First-principles data

Calculations on HfO₂:Zr (3.25 nm, uncomplexed Zr) on SiO₂ (1.4 nm) with dipole = +0.4 V with PBEsol yield an equivalent oxide thickness (EOT) of 2.13 nm.